Simulation summary

Within HSE06, ErScSeS2 [Pnma] (remark: 4f levels left out) is found to have a computed least direct gap of 2.52 eV. NbTiDyCaO4N2 [P2_1] (gap: HSE06, wavelength: 193, period: 100, width: 30, height: 150) was studied in Meep, on r2SCAN with the gap of HSE06, where its wire-grid extinction ratio at 193 nm equals 44.7 dB and its wire-grid transmittance at 193 nm equals 28 %. ordered Cd0.5Zn0.5I2 [P-43n] was studied in r2SCAN, where its density equals 3.57 g/cm³, its energy above competing phases equals 18 meV/atom and its cohesive energy equals 1.96 eV/atom. Within DD-r2SCANH, cubic boron nitride is found to have a computed band gap of 6.7 eV. Experimentally, BN (F-43m) has a band gap of 6.4 eV (zincblende, 300 K, indirect). Within strained cells' stresses (r2SCAN), dicopper trioxide (Cu2O3) [Fdd2] (temperature: 900, bands: hse06, carriers: electrons, doping: 19) is found to have a longitudinal modulus, as AMSET was given it of 193 GPa. Ag2CdTiTe4 [I-42m] (temperature: 300, bands: hse06, carriers: holes, doping: 19) was studied in r2SCAN's bands fitted to HSE06's (with spin-orbit coupling), where its band gap of the bands used, in HSE06 with spin-orbit coupling equals 0.94 eV. Within r2SCAN, Ba3Nb3O12B2 [P-62m] is found to have a volume of 14 Å³ per atom. A (113)-oriented surface of Mn3Sr4O10 [Cmce] was studied in r2SCAN+U, where its surface energy equals 1.1 J/m².